Computed values

The band of the Si-O stretch of OH bonded to Si (mixed with the motion of the slab's own bonds; the lower in wavenumber of 2 such; 2 modes per cell) at the reacting site after the step O-H* + O-HfBr3* → (O)2HfBr2* + HBr (earlier: HfBr4 binds at O-H and loses Br as HBr) on amorphous SiO2 with 4.1 OH per nm² (1.5 nm² cell) was studied in r2SCAN+rVV10 (remark: such values missed their lab check in r2SCAN+rVV10; one small patch, and a learned potential made the glass; the product may have lower forms), where its min. harmonic freq. in the band equals 951 cm-1, its harmonic wave number of the uppermost mode in the band equals 977 cm-1, its harmonic vibrational frequency for an electric field normal to the surface equals 977 cm-1 and its harmonic wavenumber for an electric field parallel to the surface equals 961 cm-1. Within r2SCAN+rVV10, the band of the rock of CH3 bonded to N (the highest in wavenumber of 3 such; 3 modes per cell) at the reacting site after the step HfCp(NMe2)3 → Hf(C5H5)(NMe2)2* + NMe2* on clean silicon (100) surface with p(2×2) dimer buckling (1.2 nm² cell) (remark: the product may have lower forms) is found to have a min. harmonic freq. in the band of 1233 cm-1, a harmonic wave number of the uppermost mode in the band of 1265 cm-1, a harmonic vibrational frequency for an electric field normal to the surface of 1263 cm-1 and a harmonic wavenumber for an electric field parallel to the surface of 1242 cm-1. The band of the antisymmetric deformation of CH3 bonded to N (mixed with the antisymmetric deformation of CH3 bonded to C; scissor of CH2 bonded to C and N; 5 modes per cell) at the reacting site before the step N-Hf(NH2)(NEtMe)2* + NH3 → N-Hf(NH2)2(NEtMe)* + HNEtMe (earlier: Hf(NEtMe)4 binds at N-H and loses NEtMe as HNEtMe, then NH3 replaces the grafted group's NEtMe with NH2, releasing HNEtMe) on β-Si3N4(0001) with 6.0 NH2 and 6.0 NH per nm² (1.5 nm² cell) was studied in r2SCAN+rVV10 (remark: such values missed their lab check in r2SCAN+rVV10), where its min. harmonic freq. in the band equals 1460 cm-1 and its harmonic wave number of the uppermost mode in the band equals 1495 cm-1.